polar orthorhombic (Pca21) ZrO2 with Sc on 3.12% of the cation sites and H on 1.56% of the anion sites, stress-free, one quasi-random Zr31ScO63H cell, single domain, axis 1 the long one and 3 along the polarization as counted from fluorite by r2SCAN (remark: not checked against measurements) → elastic constant C11 353 GPa, elastic constant C22 382 GPa, elastic constant C33 379 GPa, elastic constant C23 125 GPa, elastic constant C13 102 GPa, elastic constant C12 135 GPa
polar orthorhombic Pca21 phase of HfO2 with sulfur on 6.25% of the anion sites, fully relaxed Hf32O60S4 supercell, single-domain, x_1 along the long axis and x_3 along P, with P referenced to fluorite by LDA (remark: not checked against measurements) → elastic constant C11 390 GPa, elastic constant C22 353 GPa, elastic constant C33 343 GPa, elastic constant C23 135 GPa, elastic constant C13 126 GPa, elastic constant C12 192 GPa
polar o-Hf0.75Zr0.25O2 with 3.12% of the cations replaced by Ge, cell and ions relaxed to zero stress, single Hf23Zr8GeO64 SQS cell, single-domain state, 1 along the long axis, 3 along P measured from the fluorite phase by r2SCAN (remark: not checked against measurements) → elastic constant C11 333 GPa, elastic constant C22 398 GPa, elastic constant C33 399 GPa, elastic constant C23 131 GPa, elastic constant C13 96 GPa, elastic constant C12 126 GPa
polar orthorhombic (Pca21) HfO2 with Sc on 3.12% of the cation sites and P on 3.12% of the cation sites, stress-free, one quasi-random Hf30ScPO64 cell, single domain, axis 1 the long one and 3 along the polarization as counted from fluorite by r2SCAN (remark: not checked against measurements) → elastic constant C11 338 GPa, elastic constant C22 379 GPa, elastic constant C33 378 GPa, elastic constant C23 132 GPa, elastic constant C13 104 GPa, elastic constant C12 128 GPa
Tm-doped polar orthorhombic Hf0.5Zr0.5O2 (Pca2₁) with Tm on 12.5% of cation sites and charge-compensating vacancies on 3.12% of O sites, cell and ions relaxed to zero stress, single Hf14Zr14Tm4O62 SQS cell, single-domain state, 1 along the long axis, 3 along P measured from the fluorite phase by PBEsol (remark: not checked against measurements) → elastic constant C11 326 GPa, elastic constant C22 371 GPa, elastic constant C33 375 GPa, elastic constant C23 131 GPa, elastic constant C13 115 GPa, elastic constant C12 142 GPa
lithium- and titanium-codoped wurtzite GaN, with 8.33% and 16.7% of cation sites occupied, respectively, cell and ions relaxed to zero stress, one Ga36Ti8Li4N48 SQS cell, single ferroelectric domain by r2SCAN+rVV10 (remark: not checked against measurements) → elastic constant C11 301 GPa, elastic constant C12 128 GPa, elastic constant C13 104 GPa, elastic constant C33 300 GPa, elastic constant C44 80 GPa
polar orthorhombic (Pca21) HfO2 with S on 1.56% of the anion sites, stress-free, Hf32O63S cell, single domain, axis 1 the long one and 3 along the polarization as counted from fluorite by r2SCAN+rVV10 (remark: not checked against measurements) → elastic constant C11 406 GPa, elastic constant C22 404 GPa, elastic constant C33 389 GPa, elastic constant C23 132 GPa, elastic constant C13 116 GPa, elastic constant C12 160 GPa
w-Al0.67Sc0.33N with 8.33% As on the anion sublattice, cell and ions relaxed to zero stress, one Al32Sc16N44As4 SQS cell, single ferroelectric domain by HSE06 (remark: not checked against measurements) → elastic constant C11 286 GPa, elastic constant C12 138 GPa, elastic constant C13 110 GPa, elastic constant C33 250 GPa, elastic constant C44 87 GPa
polar o-ZrO2 co-doped with cation-site Sc (6.25%) and anion-site H (3.12%), cell and ions relaxed to zero stress, single Zr30Sc2O62H2 SQS cell, single-domain state, 1 along the long axis, 3 along P measured from the fluorite phase by r2SCAN (remark: not checked against measurements) → elastic constant C11 348 GPa, elastic constant C22 376 GPa, elastic constant C33 376 GPa, elastic constant C23 124 GPa, elastic constant C13 101 GPa, elastic constant C12 132 GPa
Nd-doped wurtzite GaN with Nd on 33.3% of cation sites, cell and ions relaxed to zero stress, one Ga32Nd16N48 SQS cell, single ferroelectric domain by HSE06 (remark: not checked against measurements) → elastic constant C11 206 GPa, elastic constant C12 109 GPa, elastic constant C13 107 GPa, elastic constant C33 223 GPa, elastic constant C44 50 GPa